First-principles data

hydroxylated α-cristobalite SiO₂(101) (single silanols, 4.9 OH/nm²), band of the O-H stretch of OH bonded to Zr (the 2nd highest in wavenumber of 3 such; one mode per cell) at the reacting site before the step Zr-O-H* + HfCl4 → Zr-O-HfCl3* + HCl (earlier: ZrCl4 binds at O-H and loses Cl as HCl, then H2O replaces the grafted group's Cl with OH, releasing HCl (three times)), in-plane cell area of 1.6 nm²; PBEsol (remark: not checked against measurements); out-of-plane IR intensity per cell: 0.5 km/mol